First-principles data

* beta-Ga2O3 (space group C2/m, No. 12), Ce_Ga defect, octahedrally coordinated Ga site, q = +1: DFT-PBEsol smallest eigenvalue of the on-site force-constant matrix of Ce 15.4 eV/Å², Ce self-force constant in the principal direction of intermediate stiffness 21.7 eV/Å², on-site force constant of Ce along the stiffest direction 26.2 eV/Å²